clean dimer-reconstructed Si(001)-2×1, four dimers per supercell, reaction SiH2Cl2(g) → SiHCl2* + H* (dissociative adsorption) at the two atoms of one dimer (bare Si and bare Si), cell cross-section 1.18 nm² parallel to the surface; RPBE//r²SCAN+rVV10 (remark: not checked against measurements); pre-reaction adsorption energy, negative when bound 0.09 eV; overall reaction energy, from the separated reactants to the product -1.61 eV